Simulation summary

Crystal	Space group	Case	Functional	Remark	Result
AlH(CF$_{3}$)(g) dissociating to AlH(g) and CF$_{3}$(g)	-	-	B2GP-PLYP-D3(BJ)//ωB97X-D3(BJ)	not checked against measurements	bond dissociation energy D_0 1.87 eV
an interstitial O at the 180° domain wall on (010) in polar orthorhombic (Pca21) Hf0.5Zr0.5O2	-	with the tetragonal pattern reversed and the polar layers in register, which is locally Pbca, cations ordered in planes that alternate along c, charge -2, defect at (0.5, 0, 1) of the non-polar parent's cell, one defect per 53 Å² of wall, wall moving with oxygen crossing the cation plane	LDA on r2SCAN+rVV10 geometries	not checked against measurements; the defect partly reverses its neighbours; the defect changes its form as the wall passes; a layer can be half reversed, so the wall's places are only nominal; the extra O can hold its layer partly reversed; a lower path may be missing; uncorrected for its images' field, which can attract the wall	overall activation energy for the domain wall to cross the defect, easier direction 0.986 eV; overall activation energy for the domain wall to cross the defect, harder direction 1.000 eV
sinoite (Si$_{2}$N$_{2}$O)	-	Si vacancy, -1 charge state, S = 1/2, symmetry close to C1	HSE06	this charge is never the stable one	total nitrogen spin population 0.89 electrons; total oxygen spin population 0.09 electrons; total silicon spin population 0.01 electrons
wurtzite Al$_{0.75}$Sc$_{0.25}$N alloyed with Zn and Hf at 2.08% and 2.08% of the cation sites, respectively	-	fully relaxed Al$_{34}$Sc$_{12}$HfZnN$_{48}$ supercell, one special quasi-random structure	r2SCAN+rVV10	this method missed its lab check	thickness-mode electromechanical coupling coefficient kt² 15.7 %
ZrSiO4	I41/amd	Br on O's site	r2SCAN	-	bromine Bader net charge at a total defect charge of +1 -0.66 e; bromine Bader net charge at a total defect charge of -1 -0.55 e
AlN(10-10), with one NH2 on each top Al and one H on each top N	-	reaction N-H* + AlMe3 → N-AlMe2* + CH4 (first ligand exchange), 0.93 nm² cell	rev-vdW-DF2//r2SCAN+rVV10	r2SCAN+rVV10 missed its lab check on barriers; a higher saddle may lie on the way; other bonds change too	activation energy with respect to the adsorbed reactant 1.05 eV; relative energy of the transition state (zero = separated reactants) -0.19 eV; activation energy of the reverse reaction starting from the adsorbed products 0.87 eV
monoclinic ordered Hf$_{0.5}$Zr$_{0.5}$O$_{2}$	Pc	Mn substitutional on Hf, spin-polarized, total moment 3 μB at charge state 0 and 4 μB at charge state -1	DD-r2SCAN	the host also self-traps holes; such barriers missed their lab check, and real ones can be far lower	classical hole trapping barrier from configuration-coordinate potential energy curves, defect charge -1 before capture 0.20 eV; Marcus barrier for hole capture in charge state -1 0.07 eV
unsupported (011) nanosheet comprising 8 cationic layers of orthorhombic Pca21-HfO$_{2}$	-	polar axis ∥ c, double-sided H$_{2}$O adsorption at 5 per 37 Å² per face	one-shot HSE06 on r2SCAN+rVV10 orbitals and geometries	not checked against measurements; some molecules are loosely bound and turn easily; sensitive to the arrangement of H; the k-mesh can miss a band edge	bulk-referenced electron affinity (positive polarization face) -0.51 eV; electron affinity from the bulk CBM at the negative polar surface 1.99 eV
4H-SiC	-	pair made of a Si-on-C antisite defect and a C vacancy, 4H polytype, charge 0, C1 symmetry, local vibrational mode: the 2nd highest of 2, in a phonon gap	r2SCAN	its lab check passed, but had no case like this	harmonic vibrational frequency 650 cm^-1
alpha-Si3N4	P31c	Gd on Si's site, on the 6c site with 4 N neighbours at a mean 1.74 Å	r2SCAN	-	Gd–N nearest-neighbour bond length for charge +1 2.20 Å; magnitude of the Gd displacement from its lattice site for defect charge +1 2.02 Å; Gd–N nearest-neighbour bond length for charge -1 2.12 Å; magnitude of the Gd displacement from its lattice site for defect charge -1 0.20 Å
isolated neutral Ir–Tl atom pair	-	head-on impact, CM-frame energies, lowest electronic state obtained	scalar-relativistic MP2	not checked against measurements; lacks spin-orbit coupling, which matters here; less sure, as one determinant describes the pair poorly	turning-point distance for a collision energy of 1 eV 2.010 Å; turning-point distance for a collision energy of 3 eV 1.920 Å; turning-point distance for a collision energy of 10 eV 1.762 Å
diamond cubic Si	Fd$\bar{3}$m	N interstitial defect, charge -1, C2 symmetry, atom: the defect's N, with 2 Si as neighbours	r2SCAN	-	ω$_{E}$ (stiffest axis, all other atoms clamped) 1096 cm^-1; single-atom vibrational frequency along the axis of intermediate stiffness with all other atoms frozen 350 cm^-1; lowest vibrational wavenumber from the single-atom partial Hessian (all other atoms frozen) 119 cm^-1